Computed values

Within binary-encounter-Bethe (BEB) theory on G0W0 levels//ωB97X-D3(BJ), gaseous SeMe (name: methylselenium) (remark: not checked against measurements) is found to have an electron-impact ionization rate coefficient (Maxwellian electrons, kT = 2 eV) of 4.3e-16 m³/s, an electron-impact ionization rate coefficient (Maxwellian electrons, kT = 3 eV) of 2.8e-15 m³/s, an electron-impact ionization rate coefficient (Maxwellian electrons, kT = 5 eV) of 1.5e-14 m³/s and an electron-impact ionization rate coefficient (Maxwellian electrons, kT = 10 eV) of 6.6e-14 m³/s.
gaseous PdF4 (name: palladium tetrafluoride) was studied in binary-encounter-Bethe (BEB) theory on G0W0 levels//ωB97X-D3(BJ) (remark: not checked against measurements), where its electron-impact ionization rate coefficient (Maxwellian electrons, kT = 2 eV) equals 3e-17 m³/s, its electron-impact ionization rate coefficient (Maxwellian electrons, kT = 3 eV) equals 4.9e-16 m³/s, its electron-impact ionization rate coefficient (Maxwellian electrons, kT = 5 eV) equals 5.4e-15 m³/s and its electron-impact ionization rate coefficient (Maxwellian electrons, kT = 10 eV) equals 4.1e-14 m³/s.
Within binary-encounter-Bethe (BEB) theory on G0W0 levels//ωB97X-D3(BJ), gaseous LuCl2 (name: lutetium dichloride) (remark: not checked against measurements) is found to have an electron-impact ionization rate coefficient (Maxwellian electrons, kT = 2 eV) of 5.7e-16 m³/s, an electron-impact ionization rate coefficient (Maxwellian electrons, kT = 3 eV) of 3.6e-15 m³/s, an electron-impact ionization rate coefficient (Maxwellian electrons, kT = 5 eV) of 2e-14 m³/s and an electron-impact ionization rate coefficient (Maxwellian electrons, kT = 10 eV) of 9.1e-14 m³/s.
gaseous BBr3(PMe3) (name: tribromo(trimethylphosphine)boron) was studied in binary-encounter-Bethe (BEB) theory on G0W0 levels//ωB97X-D3(BJ) (remark: not checked against measurements), where its electron-impact ionization rate coefficient (Maxwellian electrons, kT = 2 eV) equals 1.1e-15 m³/s, its electron-impact ionization rate coefficient (Maxwellian electrons, kT = 3 eV) equals 8.3e-15 m³/s, its electron-impact ionization rate coefficient (Maxwellian electrons, kT = 5 eV) equals 4.9e-14 m³/s and its electron-impact ionization rate coefficient (Maxwellian electrons, kT = 10 eV) equals 2.3e-13 m³/s.
gaseous c-C4F7 (name: heptafluorocyclobutyl radical) was studied in binary-encounter-Bethe (BEB) theory on G0W0 levels//ωB97X-D3(BJ) (remark: not checked against measurements), where its electron-impact ionization rate coefficient (Maxwellian electrons, kT = 2 eV) equals 5.2e-17 m³/s, its electron-impact ionization rate coefficient (Maxwellian electrons, kT = 3 eV) equals 6.7e-16 m³/s, its electron-impact ionization rate coefficient (Maxwellian electrons, kT = 5 eV) equals 6.9e-15 m³/s and its electron-impact ionization rate coefficient (Maxwellian electrons, kT = 10 eV) equals 5.5e-14 m³/s.
Within binary-encounter-Bethe (BEB) theory on G0W0 levels//ωB97X-D3(BJ), gaseous Ni(CO)3(PMe3) (name: tricarbonyl(trimethylphosphine)nickel) (remark: not checked against measurements) is found to have an electron-impact ionization rate coefficient (Maxwellian electrons, kT = 2 eV) of 8.5e-16 m³/s, an electron-impact ionization rate coefficient (Maxwellian electrons, kT = 3 eV) of 5.3e-15 m³/s, an electron-impact ionization rate coefficient (Maxwellian electrons, kT = 5 eV) of 3.1e-14 m³/s and an electron-impact ionization rate coefficient (Maxwellian electrons, kT = 10 eV) of 1.6e-13 m³/s.
gaseous VPhCl3 (name: trichloro(phenyl)vanadium) was studied in binary-encounter-Bethe (BEB) theory on Hartree-Fock orbitals with an ωB97M-V threshold (remark: not checked against measurements), where its electron-impact ionization rate coefficient (Maxwellian electrons, kT = 2 eV) equals 4.3e-16 m³/s, its electron-impact ionization rate coefficient (Maxwellian electrons, kT = 3 eV) equals 3.9e-15 m³/s, its electron-impact ionization rate coefficient (Maxwellian electrons, kT = 5 eV) equals 2.8e-14 m³/s and its electron-impact ionization rate coefficient (Maxwellian electrons, kT = 10 eV) equals 1.5e-13 m³/s.
Within binary-encounter-Bethe (BEB) theory on G0W0 levels//ωB97X-D3(BJ), gaseous nPrOH (name: 1-propanol) (remark: not checked against measurements) is found to have an electron-impact ionization rate coefficient (Maxwellian electrons, kT = 2 eV) of 1.4e-16 m³/s, an electron-impact ionization rate coefficient (Maxwellian electrons, kT = 3 eV) of 1.4e-15 m³/s, an electron-impact ionization rate coefficient (Maxwellian electrons, kT = 5 eV) of 1.1e-14 m³/s and an electron-impact ionization rate coefficient (Maxwellian electrons, kT = 10 eV) of 6.7e-14 m³/s.